| crystal | space group | system | theory | remark | result |
|---|---|---|---|---|---|
| amorphous phase of InGaZnO4 (3 K/ps quench) | - | O atom (bonded to 1 In, 1 Ga and 1 Zn; 3.03 Å from the defect) at an O vacancy holding two H (charge +2; as one H on metal and a hydroxyl; the missing O was bonded to 1 In, 1 Ga and 2 Zn; nearest metals Ga at 1.9 Å, Zn at 2.1 Å, Zn at 2.5 Å, In at 2.6 Å and Ga at 3.5 Å) | r2SCAN | such values missed their lab check; a learned potential made the glass; includes a lasting rearrangement of the glass | quadrupole coupling C_Q of ¹⁷O 5.63 MHz; field-gradient asymmetry η 0.40 |
| amorphous SiC:H with a hydrogen content of 42 at.% (simulation cell Si40C44H60) | - | reaction Si-CH3 + HF → Si-F + CH4 of one molecule with one Si-CH3 bond, for the bond that gave the lowest TS in the search | r2SCAN on r2SCAN+rVV10 geometries | barely checked against measurements; the glass is a bond-switching model; probably about 0.2 eV too low, to judge by coupled cluster on molecules | activation barrier (from the molecule's lowest state beside the bond) 1.59 eV |
| polar orthorhombic (Pca21) ZrO2 with Sm on 18.8% of the cation sites and compensating vacancies on 4.69% of the O sites | - | stress-free, one quasi-random Zr26Sm6O61 cell | r2SCAN+rVV10 | the polar phase is strongly distorted | density 6.258 g/cm³; effective polar phonon frequency 254 cm-1 |
| amorphous Si36F8O68 representing fluorosilicate glass (SiOF) with 7 at.% F | - | reaction Si-O + HF → Si-F + H-O of one molecule with one Si-O bond, attack on Si bonded to 4 O, cleaving one 1.63 Å bond to O that bridges 2 Si at 123°, site chosen for low product energy | r2SCAN on r2SCAN+rVV10 geometries | the same calculation in r2SCAN+rVV10 missed its lab check on reaction energies; the glass is a bond-switching model | reaction energy (from the free gas and the empty glass, negative if favourable) -0.57 eV |
| atomic H adsorbed on Ru(0001) precovered with 1.9 dmpd per nm² | - | 1.59 nm² cell, dmpd: 2,4-dimethylpentadienyl | rev-vdW-DF2 | - | shortest bond from adsorbate H to surface Ru 1.86 Å |
| gaseous TiFCl3⁺ | - | doublet, cation of: trichlorofluorotitanium | ωB97X-D3(BJ) | - | Ti-F distance 1.700 Å; shortest Ti-Cl distance (center to ligand) 2.100 Å; longest Ti-Cl distance (center to ligand) 2.239 Å; smallest Cl-Ti-Cl angle 73 degrees; largest Cl-Ti-Cl angle 115 degrees; smallest Cl-Ti-F angle 115 degrees |
| dissociation of adsorbed CCHCHC into 2 adsorbed CHC on the Al/Ir-terminated IrAl(110) surface | - | - | harmonic transition-state theory on r2SCAN+rVV10//rev-vdW-DF2 | the same calculation in rev-vdW-DF2 missed its lab check on barriers | log10 of the forward rate constant in s⁻¹ (200 °C) -5.0; log10 of the forward rate constant in s⁻¹ (300 °C) -1.7; log10 of the forward rate constant in s⁻¹ (400 °C) 0.6; log10 of the backward rate constant in s⁻¹ (300 °C, per site at unit coverages) 0.5 |
| CoSi2 | Fm-3m | Ti on Si's site | LAK + defect scattering theory | not checked against measurements | residual resistivity in the dilute limit 8.82 μΩ cm per at.% |
| amorphous In-Ga oxide (In:Ga = 3:1) | - | O atom (neighbours Ga at 1.91 Å (which has 5 O), In at 2.09 Å (5 O), In at 2.35 Å (6 O), In at 2.40 Å (6 O); 2.88 Å from the defect) at an O vacancy (charge +2; the missing O was bonded to 2 In and 1 Ga; nearest metals In at 2.1 Å, Ga at 2.4 Å, In at 2.8 Å, In at 3.1 Å and In at 3.5 Å) | r2SCAN | not checked against measurements; a learned potential made the glass; includes a lasting rearrangement of the glass; without the cell's charged background, about 0.2 eV higher per unit of positive charge; with the core hole its sign may differ | initial-state O 1s binding-energy shift (relative to its element's mean in the defect-free film) 0.20 eV; initial-state O 1s binding-energy shift (relative to the same atom without the defect) 0.67 eV |
| (0001)-oriented β-Si3N4 surface exposing 6.0 Si-H sites/nm² and 6.0 NH sites/nm² | - | reaction Si-H* + BuSH → Si-SBu* + H2 (BuSH = butanethiol), at a gas pressure of 10 Pa, in a 1.50 nm² simulation cell | transition-state theory on ωB97M-V//r2SCAN+rVV10 | r2SCAN+rVV10 missed its lab check on sticking probabilities | log10 of the net rate per site in s⁻¹, ignoring competing reactions (150 °C) -21.2; log10 of the net rate per site in s⁻¹, ignoring competing reactions (250 °C) -17.3; log10 of the net rate per site in s⁻¹, ignoring competing reactions (350 °C) -14.6; log10 of the net rate per site in s⁻¹, ignoring competing reactions (450 °C) -12.7 |
| CH2C* dissociation into CH2* and C* on Rh(211) | - | - | optB88-vdW//rev-vdW-DF2 | the same calculation in rev-vdW-DF2 missed its lab check | activation barrier from the adsorbed reactant 1.37 eV |
| clean Si(001)-(2×1) apart from the reaction site | - | reaction Cl* + H* → HCl(g) (recombinative desorption) at facing atoms of two dimer rows (Si-Cl and Ge-H), cell cross-section 2.36 nm² parallel to the surface | r2SCAN+rVV10 | a state with two lone dangling bonds may have a lower, spin-polarized form | zero-point correction to the reaction energy (to the separated products) -0.07 eV |
| the reaction MoF* + H* → Mo* + HF* on Mo(111) | - | - | rev-vdW-DF2 | the saddle is only one stage's, and another may be higher; DFT didn't follow the whole path | Mo-F distance in the transition state (breaking bond) 2.94 Å; F-H distance in the transition state (forming bond) 0.98 Å; magnitude of the transition state's imaginary frequency (rigid slab) 54 cm-1; net Bader charge on the adsorbate in the transition state -0.26 e; zero-point correction to the forward barrier 0.04 eV |
| reaction Rh(CH2CHCH2)3(g) + 3/2 Al(CH3)2Cl(g) → RhAl(s) + 1/2 AlCl3(g) + 3 CH3CHCH2(g) + 3/2 C2H2(g) + 3/2 H2(g) | - | - | r2SCAN+rVV10//rev-vdW-DF2 | this method missed its lab check, putting depositions too far uphill | electronic reaction energy 1.17 eV; reaction free energy with each gas at 1 bar (200 °C) -1.82 eV; reaction free energy with each gas at 1 bar (300 °C) -2.37 eV; reaction free energy with each gas at 1 bar (400 °C) -2.91 eV |
| free-standing (100) film of 8 cation layers cut from body-centred tetragonal (P42/mnm) GaN | - | indices defined for lattice constants 5.5, 5.5, 3.2 Å, nothing adsorbed | one-shot HSE06 on r2SCAN+rVV10 orbitals and geometries | not checked against measurements | surface energy (mean of both faces) 1.20 J/m2; energy relative to the bulk wurtzite (P63mc) phase 267.4 meV per cation; energy of the crystal that it was cut from relative to the bulk wurtzite (P63mc) phase 104.0 meV per cation |
| gas-phase ligand exchange IrCp(CO)2 + Al(CH3)3 → Ir(CH3)(CO)2 + Al(CH3)2Cp | - | - | PW6B95-D3(BJ)//ωB97X-D3(BJ) | not checked against measurements; one step's saddle wasn't found in DFT | transition-state enthalpy at 298 K (relative to the separated reactants, singlet path, step 1 of 2) 92.4 kJ/mol |
| amorphous SiO2 surface with 1.4 free OH/nm² | - | etch step (*O)3Si(OH) + HF(g) + HF(g) → (*O)2SiF(OH) + *OH + HF(g) (HF breaking the Si-O back bond, with a second HF as the proton's relay), initial coordination shell of the reacting Si: 4 O at 1.62, 1.64, 1.64 and 1.66 Å, scissile bond 1.66 Å, supercell area 1.45 nm² | HSE06-D3(BJ)//r2SCAN+rVV10 with a ωB97M-V cluster correction | not checked against measurements; one patch of a glass that a learned potential made; one site of one small amorphous model; other bonds change too; the surface is metastable, as it has a lower form | reaction energy (from the separated reactants to the separated products) -2.16 eV; reaction energy (from the separated reactants to the adsorbed products, before desorption) -2.72 eV; desorption energy of the gaseous product 0.56 eV |
| octafluorocyclobutane adsorbed on fluorinated monoclinic HfO2(-111), with 18.3 F per nm² | - | molecular adsorbate, areal density 0.76 nm⁻² | r2SCAN+rVV10 | the surface is metastable, as it has a lower form | shortest bond from adsorbate F to surface Hf 2.85 Å; largest change in C-F bond length on adsorption 0.025 Å |
| bare NiSi(010), in the setting Pnma, whose b is the shortest axis | - | Si atom (bonded to 2 H and I, and to Si of the surface) of intact adsorbed SiH2I2, coverage 0.89 per nm² | PBEsol ΔSCF on r2SCAN+rVV10 geometries | its lab check passed, but had no case like this; the thin slab distorts; the surface is metastable, as it has a lower form; partly dissociated, with a bond stretched by over 18%; at best metastable, as a reacted form is lower | core-level Si 2p3/2 binding energy (from the Fermi level, calibrated to one measured line) 100.42 eV; core-level Si 2p3/2 binding-energy shift (relative to the substrate's own line) 0.66 eV |
| Cu surface vacancy at the fcc Cu (311) surface | - | unreconstructed | r2SCAN + transition-state theory with r2SCAN vibrations | this method missed its lab check on pure metals' adatoms | log10 of the defect's own diffusion coefficient in cm²/s at 300 °C (along [0-11]) -7.2; log10 of the surface mass-transport diffusivity δD in cm³/s at 100 °C (along [0-11]) -21.8; log10 of the surface mass-transport diffusivity δD in cm³/s at 300 °C (along [0-11]) -17.7; log10 of the surface mass-transport diffusivity δD in cm³/s at 400 °C (along [0-11]) -16.5 |
| a-InGaZnO (In:Ga:Zn = 1:4:1) | - | O vacancy holding one H (charge 0; as H on metal; the missing O was bonded to 2 Ga and 1 Zn; nearest metals Ga at 1.7 Å, Ga at 2.0 Å, Zn at 2.2 Å, Ga at 3.3 Å and Ga at 3.3 Å) | LAK on r2SCAN geometries | not checked against measurements; a learned potential made the glass; it may ionize in a larger cell; this form is never the stable one in HSE06 | standard deviation of the whole ESR pattern from In, Ga and H hyperfine splittings 111.0 mT; standard deviation of the whole ESR pattern from In, Ga and H hyperfine splittings (without the nucleus that adds most) 38.5 mT; participation ratio of the spin (as a share of a cell of about 170 atoms) 0.042 |
| solid-phase Al(NH3)Cl3 | - | crystalline molecular solid, Pbca phase, Z = 8 per primitive cell | rev-vdW-DF2 | this method missed its lab check on differences between like compounds | change in zero-point energy on sublimation -2.5 kJ/mol |
| amorphous HfO2 sandwiched between two Ru(0001) electrodes | - | O atom (bonded to 3 Hf at 2.02 to 2.15 Å; 1.6 Å from the defect's centre; 3.1 Å into the amorphous HfO2 from the electrode's outer plane) at an O vacancy (2.2 Å into the amorphous HfO2 from the electrode's outer plane) in a stack | r2SCAN ΔSCF | atoms' shifts narrowly missed their lab check; one small model of the interface; the stack has a lower, rebuilt form; includes a wider rearrangement of the stack | core-level O 1s binding-energy shift (relative to the same atom without the defect) -0.31 eV |
| non-crystalline Si4O5N2 | - | one triplet O2 molecule, at the bottleneck of a single glass model, ring made of 6 Si, 3 N and 3 O, centered 1.85 Å from the nearest atom of the undeformed glass, closest gas–glass pair O–O at 2.47 Å | r2SCAN+rVV10 | a learned potential made the glass; the search can miss sites where the gas takes an electron or reacts | length of the hop over the barrier 1.9 Å; largest net move of an atom of the glass in the hop over the barrier 0.4 Å; barrier of that single hop from its shallower side (at coarser settings) 0.03 eV; barrier of that single hop from its deeper side (at coarser settings) 0.43 eV |